{"formula": "IrSi", "sg": "Pnma, orthorhombic", "case": "substitutional tungsten impurity at the silicon site, chemical potentials bounded by the elemental phases or spontaneous vacancy formation, competing compounds not considered", "xc": "PBEsol on r²SCAN geometries", "remark": "not checked against measurements", "W impurity formation energy in the Ir-rich limit, referenced to bulk W [eV]": 1.28, "W impurity formation energy in the Si-rich limit, referenced to bulk W [eV]": 2.74}
{"formula": "AlMo3", "sg": "Pm-3n, cubic", "case": "substitutional lithium impurity at the molybdenum site, chemical potentials bounded by the elemental phases or spontaneous vacancy formation, competing compounds not considered", "xc": "optB86b-vdW on r²SCAN geometries", "remark": "not checked against measurements", "Li impurity formation energy in the Mo-rich limit, referenced to bulk Li [eV]": 1.75, "Li impurity formation energy in the Al-rich limit, referenced to bulk Li [eV]": 1.45}
{"formula": "RhSi", "sg": "Pnma", "case": "Cl trapped at a vacancy of Rh, Cl next to 4 Si and 1 Rh, including the vacancy's formation, Cl taken from Cl2 gas, removed Rh referred to the pure element", "xc": "r2SCAN", "remark": "not checked against measurements", "solution energy E_sol excluding zero-point energy [eV]": 4.14, "E_sol (with ZPE) [eV]": 4.18}
{"formula": "Ti2AlN", "sg": "P63/mmc", "case": "Y on Ti's site", "xc": "r2SCAN", "remark": "not checked against measurements", "dissolution energy of Y with elemental bulk Y and Ti as reference states [eV]": 1.74}